r2SCAN gives orthorhombic InMgSnY [Pmmm, No. 47] a volume per atom of 24.2 Å³/atom. r2SCAN+rVV10 gives triclinic C15H11BrO3S [P-1, No. 2] a volume per atom of 10.4 Å³/atom.